First-principles data

Ta4AlGe [I422] / DFT (PBEsol) / mean atomic volume 17 A^3/atom
Zr2Ir2Zn [#127] / DFT (r2SCAN) / E_form -0.7 eV per atom
C40H60N2O6 [P-1], at 1 GPa / rVV10 (remark: without LO-TO splitting) / maximum zone-center phonon frequency (no LO-TO splitting) 3162 1/cm
La3YAu4Pb4 [#12] / optB86b-vdW / D(E) averaged from about 0.4 eV below to about 0.4 eV above EF 0.455 states/eV per atom
Ba3CaAg4Se2Te2F4 [I4mm], +2.4% biaxial strain in the (001) plane, other dimensions held / r2SCAN0 / calculated VBM–CBM gap 2.8 eV
Y2Cu4Sb5 [#139] / DFT (r2SCAN) / E_form -0.5 eV per atom
ScWN3 [#26] / hybrid DFT (HSE06) / E_onset (α = 10 μm⁻¹) 3.233 eV / reflectivity at 589 nm 29.08 % / 589 nm refractive index 3.341 / optical extinction coefficient at a wavelength of 589 nm 0.000 / 193 nm refractive index 2.235 / optical extinction coefficient at a wavelength of 193 nm 2.209
V3Ru4Zn [#166] / N12 / D(E) averaged from about 0.2 eV below to about 0.2 eV above EF 0.754 states/eV per atom